Computed values

r²SCAN+rVV10 and r²SCAN gives Cd₂TeSe in P3m1, #156 a mean longitudinal polar phonon of 23 meV. DFT (r2SCAN) gives Rb2Pd3S4 in Fmmm a rms displacement along one axis at 0 K (Rb) of 0.059 Å, a rms displacement along one axis at 0 K (Pd) of 0.041 Å and a rms displacement along one axis at 0 K (S) of 0.055 Å. DFT (r2SCAN) predicts that Dy₃NiAlS₇ in P6₃, #173 (calculated at 300 K) has a median free path (heat carriers) of 35 nm, a median speed (heat carriers) of 2.3 km/s and a median lifetime (heat carriers) of 15 ps. r²SCAN + spin-orbit coupling predicts that ZnGa₂Te₄ in P4̄2m, #111 (remark: The undoped crystal's own electrons and holes change the coefficient by 10 μV/K or more up to 10¹⁸ per cm³ at 900 K, and the second set's often at heavier doping and lower temperature too. Those values hang on the gap, and on giving electrons and holes the same relaxation time. r2SCAN usually makes a gap too narrow. HSE06 gives these bands a gap of 1.08 eV) has a undoped conductivity over relaxation time (600 K) of 0.0028 ×10¹⁸ per Ω m s and a undoped conductivity over relaxation time (900 K) of 0.069 ×10¹⁸ per Ω m s.